First-principles data

HSE06 gives HfTeH2 (R3m, rhombohedral) a CBM effective mass of 0.27 m_0.
LDA gives InSn (P4/mmm, tetragonal) (remark: doubtful) an avg. Fermi velocity vF of 12.23 10⁵ m/s.
PET-OMAD-S+D3(BJ) (machine-learned potential) gives TiAsPS6 (R3) a bulk modulus B0 of 22 GPa.
LDA gives Li3MoO3F3 (R3, rhombohedral) an average volume per atom of 10 A^3/atom.
PET-MAD-S 1.6 (machine-learned potential) gives ordered Mg0.5Hg0.5Te (P3m1, trigonal) a lowest ω_opt(Γ) (< 0 if imaginary) of 32.80 cm-1, a directionally averaged lattice thermal conductivity κL at 300 K of 2.496 W/(m K), a lattice thermal conductivity perpendicular to the c axis at 300 K of 2.736 W/(m K), a κph ∥ c at 300 K of 2.017 W/(m K) and an average lattice thermal conductivity of the isotopically pure crystal at 300 K of 2.518 W/(m K).
PET-MAD-S 1.6 (machine-learned potential) gives omega-titanium (uniaxial [1-100] strain of -2.4%) a lowest ω_opt(Γ) (< 0 if imaginary) of 138.0 cm-1.
LDA predicts that Cs2MgI2Cl2 (I4/mmm, tetragonal) has an average volume per atom of 34 A^3/atom.
PBEsol0 gives FrAg4Br5 (Immm) (on the lattice of FrK4Br5) a calculated bandgap of 2.2 eV.